Simulation summary

[r2SCAN] amorphous indium gallium zinc oxide with an atomic ratio of In:Ga:Zn = 1:2:1, O atom (bonded to 1 In, 1 Ga and 1 Zn; 3.27 Å from the defect) at an O vacancy (charge +2; the missing O was bonded to 2 Ga and 2 Zn; nearest metals Ga at 2.1 Å, Zn at 2.2 Å, Zn at 2.5 Å, Ga at 2.6 Å and Ga at 3.4 Å) (remark: such values missed their lab check; a learned potential made the glass): quadrupole coupling C_Q of ¹⁷O = 2.61 MHz, field-gradient asymmetry η = 0.67
[r2SCAN] amorphous indium gallium zinc oxide with an atomic ratio of In:Ga:Zn = 2:3:1, O atom (bonded to 1 In and 2 Ga; 2.84 Å from the defect) (the lower in coupling of 2 such) at an O vacancy holding two H (charge 0; as two H on metals; the missing O was bonded to 1 In and 2 Ga; nearest metals Ga at 1.8 Å, In at 2.2 Å, Ga at 2.4 Å, Ga at 3.4 Å and Ga at 3.8 Å) (remark: such values missed their lab check; a learned potential made the glass): quadrupole coupling C_Q of ¹⁷O = 4.48 MHz, field-gradient asymmetry η = 0.81
[HSE06 on r2SCAN geometries] amorphous indium gallium oxide with an atomic In:Ga ratio of 3:1, O atom (neighbours Ga at 1.86 Å (which has 3 O), In at 2.06 Å (5 O), In at 2.21 Å (5 O); 2.45 Å from the defect) at an O vacancy holding one H (charge -1; as H on metal; the missing O was bonded to 2 In and 2 Ga; nearest metals Ga at 1.8 Å, In at 2.3 Å, In at 2.6 Å, Ga at 3.4 Å and Ga at 3.5 Å) (remark: such values missed their lab check; a learned potential made the glass; the structure isn't a minimum in HSE06; it may ionize in a larger cell; metals trap two of the electrons, and in HSE06 such forms are almost never as stable as charge +1; includes a lasting rearrangement of the glass): quadrupole coupling C_Q of ¹⁷O = 6.35 MHz, field-gradient asymmetry η = 0.25
[HSE06 on r2SCAN geometries] amorphous indium gallium zinc oxide with an atomic ratio of In:Ga:Zn = 4:1:1, O atom (bonded to 3 In and 1 Ga at 1.86 to 2.43 Å), pristine, quenched model 6 (remark: such values missed their lab check; a learned potential made the glass; the sign means little, as η is near 1): quadrupole coupling C_Q of ¹⁷O = 2.79 MHz